Computed values

O interstitial at the SiO<sub>2</sub>/Si<sub>0.75</sub>Ge<sub>0.25</sub>(110) interface (Si<sub>0.75</sub>Ge<sub>0.25</sub> strained to Si), 0.3 Å into the Si0.75Ge0.25 from interface 1, bonded to 2 Si at charge 0, bonded to 2 Si at charge -2, Fermi level at the VBM of Si0.75Ge0.25, against O2 molecules | HSE06 (remark: one site in one model; its rebonding leaves an atom further out short of a bond; not checked against measurements) | defect formation energy in charge state -1: 0.10 eV
the gas-phase abstraction Al(CH3)3 + F → Al(CH2)(CH3)2 + HF | ωB97X-D3(BJ) | q_Al (Hirshfeld, product 1): 0.56 e | d(F–H) of the new bond in the second product: 0.93 angstrom | F-H Mayer BO (bond formed, product 2): 0.97 | Hirshfeld charge of the fluorine atom in the second product: -0.22 e
gas-phase Mo(N(CH<sub>3</sub>)<sub>2</sub>)4/Si<sub>2</sub>H<sub>6</sub> silylation transition state leading to Mo(N(CH<sub>3</sub>)<sub>2</sub>)3(SiH<sub>3</sub>) + SiH<sub>3</sub>N(CH<sub>3</sub>)<sub>2</sub>, singlet pathway | ωB97X-D3(BJ) | forming Si–N bond length: 1.91 angstrom | MBO(Si···N) for the bond being formed: 0.66
In4AsP3 [P-43m], interstitial Pd, an ordered alloy | r2SCAN+rVV10 with HSE06 band edges (remark: a lower state may be missing) | highest stable charge state: 1 e | lowest stable charge state: 0.00 e